{"formula": "monoclinic NiS6F2", "sg": "C2/m, #12", "xc": "r2SCAN+rVV10", "CBM effective mass [m_e]": 1.22}
{"formula": "orthorhombic Al3Ga2P3As2", "sg": "Imm2, #44", "xc": "PBEsol", "remark": "doubtful", "CBM effective mass [m_e]": 0.36}
{"formula": "Mg2PbSnSe4", "sg": "Pmm2", "xc": "r2SCAN", "CBM effective mass [m_e]": 0.21}
{"formula": "trigonal Zn2KRbP2", "sg": "P-3m1, #164", "xc": "TASK", "CBM effective mass [m_e]": 0.50}
{"formula": "K2TlVSe4", "sg": "I-42m", "xc": "r2SCAN", "CBM effective mass [m_e]": 1.28}
{"formula": "YTaO4", "sg": "C2/m", "xc": "PBEsol", "CBM effective mass [m_e]": 1.06}
{"formula": "GaAlBAs3", "sg": "Imm2", "xc": "r2SCAN", "remark": "doubtful", "CBM effective mass [m_e]": 0.18}
{"formula": "trigonal Ca2SrN2", "sg": "P-3m1, #164", "xc": "AM05", "CBM effective mass [m_e]": 0.26}
{"formula": "monoclinic HfCaK2S4", "sg": "P2/m, #10", "xc": "BEEF-vdW", "CBM effective mass [m_e]": 0.63}
{"formula": "NaSbTe2", "sg": "R3m", "xc": "PBEsol", "CBM effective mass [m_e]": 0.13}
{"formula": "tetragonal GaAlY2O4S2", "sg": "I4mm, #107", "xc": "rev-vdW-DF2", "CBM effective mass [m_e]": 0.30}
{"formula": "KAlH2", "sg": "Cmcm", "xc": "TASK", "CBM effective mass [m_e]": 0.28}
{"formula": "trigonal HfLaSbO6", "sg": "P312, #149", "xc": "r2SCAN+D3(BJ)-ATM", "CBM effective mass [m_e]": 0.55}
{"formula": "monoclinic SnGe2Si2", "sg": "Cm, #8", "xc": "r2SCAN", "remark": "doubtful: the gap is so narrow that the bands may be inverted", "CBM effective mass [m_e]": 0.23}
{"formula": "Pb2CrSbO6", "sg": "C2/m", "xc": "optPBE-vdW", "CBM effective mass [m_e]": 1.34}
{"formula": "hexagonal AlYCO", "sg": "P6_3mc, #186", "xc": "r2SCAN", "CBM effective mass [m_e]": 0.49}
{"formula": "triclinic AlInCu2SeS3", "sg": "P1, #1", "xc": "r2SCAN", "CBM effective mass [m_e]": 0.17}
{"formula": "tetragonal SnHgCuLiS4", "sg": "I-4, #82", "xc": "PBEsol", "CBM effective mass [m_e]": 0.10}
{"formula": "trigonal PbCd3STe3", "sg": "P3m1, #156", "xc": "LDA", "CBM effective mass [m_e]": 0.25}
{"formula": "tetragonal LiAlI4 (lithium aluminum iodide)", "sg": "I-4, #82", "xc": "r2SCAN", "CBM effective mass [m_e]": 0.91}
{"formula": "monoclinic Zn4SSe2Te", "sg": "Cm, #8", "xc": "optB88-vdW", "CBM effective mass [m_e]": 0.10}
{"formula": "monoclinic Be2Ge2P3Sb", "sg": "C2, #5", "xc": "r2SCAN", "CBM effective mass [m_e]": 0.34}
{"formula": "rhombohedral Pb7S2Se3Te2", "sg": "R3m, #160", "xc": "HSE12s", "CBM effective mass [m_e]": 0.49}
{"formula": "Cd3SSeTe", "sg": "Imm2", "xc": "mTASK", "CBM effective mass [m_e]": 0.16}
{"formula": "rhombohedral BiScBa2O6", "sg": "R-3, #148", "xc": "PBEsol", "CBM effective mass [m_e]": 0.54}
{"formula": "rhombohedral Ga3InCd2O8", "sg": "R-3m, #166", "xc": "r2SCAN", "CBM effective mass [m_e]": 0.22}
{"formula": "Ca3SnGe2Te6", "sg": "P1", "xc": "PBEsol", "remark": "doubtful", "CBM effective mass [m_e]": 0.19}
{"formula": "Sr4OSe3", "sg": "R-3m", "xc": "PBEsol", "CBM effective mass [m_e]": 0.40}
{"formula": "rhombohedral Zn2Be2CdSe5", "sg": "R3m, #160", "xc": "PBEsol", "CBM effective mass [m_e]": 0.13}
{"formula": "orthorhombic AuLaSrSTe2", "sg": "Cmcm, #63", "xc": "PBEsol", "remark": "doubtful", "CBM effective mass [m_e]": 0.43}
{"formula": "cubic ZnOsNa2C6N6", "sg": "Fm-3m, #225", "xc": "PBEsol", "CBM effective mass [m_e]": 0.74}
{"formula": "rhombohedral BeMg3Se2Te2", "sg": "R3m, #160", "xc": "LDA+U", "CBM effective mass [m_e]": 0.19}